Computed values

HISS run on interstitial H near the interface of amorphous La2O3 on amorphous SiO2, 3.0 Å into the amorphous La2O3 from interface 2, bonded to 1 La + 1 O at charge +1, bonded to 3 La at charge -1 (remark: one site in one model; its depth differs with its charge; the same calculation in HSE06 missed its lab check) finished: (+1/-1) charge transition level above the a-La2O3 VBM = 3.70 eV